First-principles data

Calculations on AlDyCO [#186] with Boltzmann equation in r2SCAN yield a ratio of coherence conductivity κ_c to total lattice thermal conductivity κ_L at 300 K (BTE with the r2SCAN functional) of 0.99 %, a ratio of maximum to minimum directional lattice thermal conductivity at 300 K from the Boltzmann transport equation with the r2SCAN functional of 1.06, a lattice thermal conductivity along the least conductive direction at 300 K (BTE, r2SCAN) of 17.17 W/(m·K), a r2SCAN Boltzmann-equation mean phonon linewidth relative to frequency at 300 K of 1.30 %, a mean κ_lat at T = 300 K obtained by solving the phonon Boltzmann equation with r2SCAN force constants of 17.90 W/(m·K) and a r2SCAN orientationally averaged lattice thermal conductivity κ_lat for 20 nm grains at 300 K of 5.06 W/(m·K). Calculations on Au7Y3Si4 [#71] with r2SCAN yield a formation energy of -0.6 eV per atom.